tetragonal Zr₂PtGa₂ in P4/mbm, (100) facet, 16.2 Å film
functional: DFT (LDA)
N(E) within ~0.2 eV of E_F: 0.607 states/eV per atom

rhombohedral Sc₄HfAl₂ in R3̄m, (0001) facet, 14.5 Å film
functional: DFT-r2SCAN
N(E) within ~0.2 eV of E_F: 1.154 states/eV per atom

Ca3Mg4Y2 in P-3m1, (11-20) surface, 11.0 Å film
functional: MS-B86bl
N(E) within ~0.2 eV of E_F: 1.132 states/eV per atom

MgTaGe, (001)-oriented film, about 14 Å thick (on the ordered crystal's own axes), with Al for the outermost Mg
functional: HISS
N(E) within ~0.2 eV of E_F: 0.332 states/eV per atom

Mg3Y3AgZn2 in P-62m, (10-10) surface, 6.5 Å film
functional: DFT-r2SCAN
N(E) within ~0.2 eV of E_F: 1.047 states/eV per atom

Ca2Mg4Zn in R-3m, (0001) surface, 22.2 Å film
functional: DFT-PBEsol
N(E) within ~0.2 eV of E_F: 0.603 states/eV per atom

tetragonal CaTaGe in P4/nmm
functional: DFT-r2SCAN
N(E) within ~0.2 eV of E_F: 0.471 states/eV per atom

tetragonal Hf₄NiGe in I422, (100) facet, 6.5 Å film
functional: DFT-HSE06
N(E) within ~0.2 eV of E_F: 0.664 states/eV per atom

Au₃Ag₈, (100)-oriented film, about 9 Å thick ({510} on the underlying cubic axes)
functional: DFT-HSE06
N(E) within ~0.2 eV of E_F: 0.233 states/eV per atom

tetragonal TiTa₂Si₂ in P4/mbm, (100) facet, 13.2 Å film
functional: r2SCAN+SOC
N(E) within ~0.2 eV of E_F: 0.552 states/eV per atom

BaIrGa2 in P63/mmc
functional: SG4
N(E) within ~0.2 eV of E_F: 0.782 states/eV per atom

Pt5NiGe3 in Amm2
functional: WC
N(E) within ~0.2 eV of E_F: 0.286 states/eV per atom